HSE06 predicts that the Zn₂OSe (1 1 0) surface [#122] (5.4 Å film) has a surface energy of 0.5 J/m².

GGA-PBEsol gives the Cd₂Mg₂S₃Te (11-20) surface [#156] (6.3 Å film) a surface energy of 0.4 J/m².

vdW-DF2 gives the Ga₂CdGeO₆ (0 0 1) surface [#15] (5.2 Å film) (remark: doubtful: it includes the strain energy of another functional's geometry) a surface energy of 0.7 J/m².

r²SCAN+rVV10+SOC gives the (11-20) face of lithium gold carbide LiAuC₂ [#187] (5.6 Å film) (remark: doubtful: it includes the strain energy of another functional's geometry) a surface energy of 0.4 J/m².

PET-OMat-S (machine-learned potential) gives the (110) surface of Ti2V2Mn [I4/mmm] (6.4 Å film) a surface energy of 2.1 J/m².

LDA predicts that the (1 0 1) face of Y₃AgZn₂ intermetallic [#123] (10.1 Å film) (remark: doubtful: it includes the strain energy of another functional's geometry) has a surface energy of 1.5 J/m².

GGA-PBEsol gives the (10-10) face of Pd₄Cu₃Ga₂ intermetallic [#164] (7.2 Å film) a surface energy of 1.7 J/m².

optB88-vdW gives the (1 0 0) face of cobalt gallium germanide Co₃Ga₂Ge₂ [#71] (3.9 Å film) (remark: doubtful: it includes the strain energy of another functional's geometry) a surface energy of 1.1 J/m².

LDA predicts that the (1 0 1) face of RhSn₂ intermetallic [#140] (4.2 Å film) (remark: doubtful: it includes the strain energy of another functional's geometry) has a surface energy of 1.2 J/m².

MS-PBEl gives the (010) surface of RuCuO4 [P21/c] (8.7 Å film) (remark: doubtful: it includes the strain energy of another functional's geometry) a surface energy of 0.5 J/m².

PET-OMat-S (machine-learned potential) gives the (1 0 0) face of lanthanum rhodium nickel phosphide LaRhNiP₂ [#129] (8.1 Å film) a surface energy of 1.0 J/m².

PET-OMAD-S (machine-learned potential) predicts that the (0 1 0) face of iridium phosphide IrP₂ [#14] (5.8 Å film) has a surface energy of 1.9 J/m².

HSE06 gives the (1 0 0) face of francium silver gold chloride Fr₂AgAuCl₆ [#139] (10.9 Å film) a surface energy of 0.1 J/m².

r²SCAN+rVV10+SOC predicts that the (1 0 0) face of lead tin telluride PbSn₂Te₃ [#71] (11.2 Å film) (remark: doubtful: it includes the strain energy of another functional's geometry) has a surface energy of 0.4 J/m².

r²SCAN+D3(BJ)-ATM+SOC gives the (110) surface of HfNbTi3C5 [I4mm] (4.4 Å film) (remark: doubtful: it includes the strain energy of another functional's geometry) a surface energy of 2.1 J/m².

PET-OMAD-S (machine-learned potential) predicts that the (0 0 1) face of zirconium tantalum nitride ZrTaN₃ [#62] (12.0 Å film) has a surface energy of 3.1 J/m².